DFT results

With DFT-PBEsol, we obtain for Na₂GeClBr₃ in #71 a hole mass (harmonic mean over directions) of 0.132 m_e.

Calculations on NaCsS in #187 with WC yield a hole mass (harmonic mean over directions) of 0.771 m_e.

With optB86b-vdW, we obtain for GaCd₂NaO₄ in #121 a hole mass (harmonic mean over directions) of 0.598 m_e.

With EV93, we obtain for MgHgZn2S4 in I-42m a hole mass (harmonic mean over directions) of 0.528 m_e.

Calculations on RuHfI₂Br₄ in #12 with rVV10 (remark: doubtful) yield a hole mass (harmonic mean over directions) of 5.687 m_e.

With DFT-r2SCAN, we obtain for MgGe₂Zn₂O₅ in #160 a hole mass (harmonic mean over directions) of 0.738 m_e.

Calculations on CdMgSi₂As₄ in #82 with mTASK yield a hole mass (harmonic mean over directions) of 0.300 m_e.

Calculations on CaCu2SiS4 in I-42m with TASK yield a hole mass (harmonic mean over directions) of 0.912 m_e.

Calculations on RuTiLiP in #216 with DFT-r2SCAN yield a hole mass (harmonic mean over directions) of 0.792 m_e.

Calculations on Er₂Ba₂O₅ in #12 with DFT-HSE06 yield a hole mass (harmonic mean over directions) of 1.254 m_e and a largest spin moment on one atom of 2.966 μB.

With DFT-HSE06, we obtain for ZnSc₂GeO₆ in #148 (remark: doubtful) a hole mass (harmonic mean over directions) of 3.241 m_e.

Calculations on Na2PtI2Br4 in P-1 with rVV10 (remark: doubtful) yield a hole mass (harmonic mean over directions) of 0.768 m_e.

Calculations on CaSrSe₆ in #81 with AM05 yield a hole mass (harmonic mean over directions) of 1.550 m_e.

With vdW-DF3-opt1, we obtain for Cs2LaAgI6 in P-3m1 a hole mass (harmonic mean over directions) of 1.003 m_e.

Calculations on AlInSc₂N₄ in #99 with DFT-r2SCAN yield a hole mass (harmonic mean over directions) of 0.621 m_e.

With DFT-HSE06, we obtain for AgNaF₂ in #194 (remark: doubtful) a hole mass (harmonic mean over directions) of 8.838 m_e.

Calculations on AlB4N5 in R3m with DFT-PBEsol yield a hole mass (harmonic mean over directions) of 0.977 m_e, a shear modulus (Hill average) of 242.1 GPa, a Young's modulus (Hill average) of 581.1 GPa, an elastic constant C11 of 694.5 GPa and an elastic constant C12 of 140.8 GPa.

Calculations on Pb₃SnS₈ in #148 with rev-vdW-DF2 yield a hole mass (harmonic mean over directions) of 0.209 m_e.

With r²SCAN+D4, we obtain for GaAl₃Zn₂O₈ in #166 (remark: doubtful) a hole mass (harmonic mean over directions) of 0.914 m_e.

Calculations on InHg₂KSe₄ in #23 with AM05 yield a hole mass (harmonic mean over directions) of 1.402 m_e.

With GLLB-SC, we obtain for Y₂C₃N₆ in #12 (remark: doubtful) a hole mass (harmonic mean over directions) of 2.467 m_e.

With WC, we obtain for ScAcAgKSe₄ in #10 (remark: doubtful) a hole mass (harmonic mean over directions) of 0.408 m_e.

With mTASK, we obtain for strontium metaniobate in #55 (remark: doubtful) a hole mass (harmonic mean over directions) of 1.706 m_e.

Calculations on ZnNaSeH in #166 with DFT-r2SCAN yield a hole mass (harmonic mean over directions) of 0.648 m_e.